Mo in Im-3m, cleavage through a sheet of interstitial H in the (100) plane, 10.07 H per nm² or 1 per primitive cell of the plane, neutral cell, cut between atomic planes 1.58 Å apart / RPBE on rescaled r²SCAN geometries (remark: not checked against measurements; may be of another magnetic state) / change in work of separation per H solute atom vs. the undoped crystal, without surface relaxation: -0.78 eV / critical stress σc for rigid cleavage, estimated at the r²SCAN peak-stress opening: 30.1 GPa / relative change in peak traction compared with the pure crystal, estimated at the r2SCAN peak opening: -18.8 %
Cu (copper) in No. 225, (111) cleavage through a layer of interstitial H, hydrogen sheet concentration 4.52/nm², equivalent to 1 in every 4 primitive planar cells, neutral supercell, split at an interlayer distance of 2.06 Å / PBEsol on rescaled r²SCAN geometries (remark: not checked against measurements) / change in work of separation per H solute atom vs. the undoped crystal, without surface relaxation: -0.59 eV / critical stress σc for rigid cleavage, estimated at the r²SCAN peak-stress opening: 21.6 GPa / relative change in peak traction compared with the pure crystal, estimated at the r2SCAN peak opening: -9.1 %
AlN (aluminium nitride) in No. 186, (10-10) cleavage through a layer of interstitial H, hexagonal wurtzite, hydrogen sheet concentration 12.95 atoms per nm² or 2 for every primitive 2D cell, uncharged cell, split between atomic planes spaced 1.79 Å, each surface exposing both Al and N / r²SCAN (remark: not checked against measurements; the guests' form in the crystal is probably only metastable) / change in work of separation per H solute atom vs. the undoped crystal, without surface relaxation: -0.70 eV / maximum traction under rigid separation: 34.6 GPa / relative change in peak traction with respect to the pure crystal: -22.2 %
Al (aluminium) in No. 225, (111) cleavage through a layer of interstitial H, hydrogen sheet concentration 1.61/nm², equivalent to 1 in every 9 primitive planar cells, neutral supercell, split at an interlayer distance of 2.30 Å / r²SCAN+rVV10 on r²SCAN geometries (remark: not checked against measurements) / change in work of separation per H solute atom vs. the undoped crystal, without surface relaxation: -0.50 eV / critical stress σc for rigid cleavage, estimated at the r²SCAN peak-stress opening: 13.0 GPa / relative change in peak traction compared with the pure crystal, estimated at the r2SCAN peak opening: -7.6 %